Simulation summary

| crystal | system | method | remark | result |
|---|---|---|---|---|
| V_As near the Al$_{2}$O$_{3}$/As-terminated GaAs(001) interface | 6.5 Å into the GaAs from interface 1, the upper As-terminated (001) face of GaAs against Al2O3, at a site bonded to 4 Ga | DFT (r2SCAN) | one site in one model; one charge is only metastable; the same calculation in HSE06 missed its lab check | energy of the +3/+2 transition level relative to the valence-band edge of GaAs -0.17 eV; energy of the +3/+1 transition level relative to the valence-band edge of GaAs -0.35 eV; energy of the +2/+1 transition level relative to the valence-band edge of GaAs -0.54 eV |
| As replacing Ga near the interface between a HfO$_{2}$ overlayer and GaAs(110) | 1.1 Å deep in GaAs, measured from interface 2 (lower (110) face of GaAs against HfO$_{2}$), 3 As + 1 O neighbours | hybrid DFT (HSE06) | one site in one model; includes a wider rearrangement of the stack; the defect moves or rebonds away from this site; not converged with the cell's size; this method missed its lab check | energy of the 0/-2 transition level relative to the valence-band edge of GaAs 0.90 eV; depth of the (0/-2) level below the GaAs conduction band minimum 0.35 eV; 0/-2 CTL referenced to the VBM of amorphous HfO$_{2}$ 4.01 eV; (0/-2) charge transition level below the CBM of amorphous HfO$_{2}$ 1.55 eV |